Calculated properties

According to r2SCAN, Ti2Tl3 (Fdd2) (+3.6% shear strain between [001] and [010]) (remark: doubtful) has a first-shell Tl bond distance (max.) of 3.455 angstrom.
According to r2SCAN+rVV10, Tl2SnF2Cl4 (C2/m) (-1% biaxial strain in the (001) plane) has a first-shell Tl bond distance (max.) of 2.924 angstrom and a lattice strain perpendicular to the (001) planes of 1.099 %.
At the HSE06 level, triclinic Tl3ZnAsSe4 (P1) ((001)-plane biaxial strain: -1%) shows a first-shell Tl bond distance (max.) of 2.719 angstrom and a lattice strain perpendicular to the (001) planes of 0.687 %.
At the HSE06 level, Tl2Ni3Se4 (Fmmm) shows a first-shell Tl bond distance (max.) of 3.912 angstrom.
According to r2SCAN, triclinic TlC4O2F2 (P-1) (ε_[010] = -0.75%, uniaxial) has a first-shell Tl bond distance (max.) of 3.317 angstrom and a mean transverse strain ε_trans of 0.259 %.